DFT results

Se2S [P1], -2.4% biaxial strain in the (001) plane by r²SCAN+rVV10 → energy relative to the unstrained cell 2.842 meV/atom, mean in-plane stress, positive in tension -0.603 GPa
BaIn2O4 [P2_1/m], (100)-plane biaxial strain: +1.6%, cell clamped out of plane by DFT-r2SCAN → energy relative to the unstrained cell 5.424 meV/atom, mean in-plane stress, positive in tension 3.693 GPa
Li14MnCuO9 [P3], +2% biaxial strain in the (0001) plane by SevenNet-0 (machine-learned potential) → energy relative to the unstrained cell 2.588 meV/atom, mean in-plane stress, positive in tension 2.174 GPa
In3Ga5Sb5As3 [Pmm2], under biaxial strain of +1.5% in the (100) plane by vdW-DF2 → energy relative to the unstrained cell 3.266 meV/atom, mean in-plane stress, positive in tension 1.051 GPa
cubic BaNbO3, under biaxial strain of -0.5% in the (111) plane by PET-MAD-S 1.6 (machine-learned potential) → energy relative to the unstrained cell 0.661 meV/atom, mean in-plane stress, positive in tension -1.526 GPa
Ti2FeCo2 [Immm], +2% uniaxial strain along [001], other dimensions held by DFT-PBEsol (remark: doubtful) → energy relative to the unstrained cell 3.258 meV/atom
NaAg2AlCl6 [R3], +2.4% biaxial strain in the (10-10) plane, other dimensions held by DFT-r2SCAN (remark: doubtful) → energy relative to the unstrained cell 4.635 meV/atom
c-TiS2, (110)-plane biaxial strain: +2%, cell clamped out of plane by DFT-PBEsol → energy relative to the unstrained cell 5.023 meV/atom, mean in-plane stress, positive in tension 2.366 GPa
21H-SiC, under biaxial strain of +3% in the (0001) plane by EDIP (force field) → energy relative to the unstrained cell 28.28 meV/atom, mean in-plane stress, positive in tension 14.05 GPa
W5Mo4 [I4/mmm], uniaxial [110] strain of +4.5% by PET-OMAD-S (machine-learned potential) → energy relative to the unstrained cell 26.15 meV/atom, uniaxial stress, positive in tension 12.07 GPa
Cs2NaScCl6 double perovskite, under biaxial strain of -2% in the (001) plane by PET-MAD-S 1.6 (machine-learned potential) → energy relative to the unstrained cell 4.024 meV/atom, mean in-plane stress, positive in tension -1.163 GPa
BaSr2Ti3O9 [P4/mmm], +0.5% biaxial strain in the (100) plane by DFT-PBEsol → energy relative to the unstrained cell 0.551 meV/atom, mean in-plane stress, positive in tension 1.827 GPa